{"formula": "Ni2In3(01-11)/Ge(100)", "xc": "r²SCAN+rVV10 with HSE06 band edges", "remark": "this method failed a lab check: a barrier's change between two metals on one substrate", "Schottky barrier Φ_n [eV]": 0.716, "Schottky barrier Φ_p [eV]": -0.0452}
{"formula": "InGaP2(001)–Mo interface", "xc": "r²SCAN with HSE06 band edges", "remark": "this method failed a lab check: a barrier's change between two contacts on one III–V crystal; this method failed a lab check: a barrier's change between two nitrides or other such compounds on Si or Ge", "Schottky barrier Φ_n [eV]": 0.989, "Schottky barrier Φ_p [eV]": 0.744}
{"formula": "Rh(111)/LaAlO3(11−20) interface", "xc": "r²SCAN+rVV10 with HSE06 band edges", "Schottky barrier Φ_n [eV]": 2.09}
{"formula": "Ta2Se–single-layer MoSe2 interface", "xc": "r²SCAN+rVV10 with HSE06 band edges", "remark": "this method failed a lab check: a barrier's change between two contacts, against spectra", "Schottky barrier Φ_n [eV]": 0.275, "Schottky barrier Φ_p [eV]": 1.53}